{"compound": "Ac2CuP2O", "space_group": "C2/m", "method": "r2SCAN", "energy spacing of the two uppermost valence bands [eV]": 0.40}
{"compound": "Ag1 Br6 Cu1", "space_group": "No. 2", "method": "r2SCAN+rVV10", "V_zz(Ag) [×10²¹ V/m²]": -1.64, "Ag quadrupolar asymmetry parameter η_Q": 0.48, "V_zz(Cu) [×10²¹ V/m²]": -9.19, "Cu quadrupolar asymmetry parameter η_Q": 0.01, "magnitude of the Cu quadrupole coupling constant [MHz]": 48.9, "position of the highest-frequency peak in the copper NQR spectrum [MHz]": 24.4}